Compound & Space group & Functional & L* value & Color coordinate a* & CIELAB b* (+ yellow, − blue) & CIELAB chroma \\
\hline
Au3GaSi & Cmcm & r2SCAN & 75 & 2 & 1 & 2 \\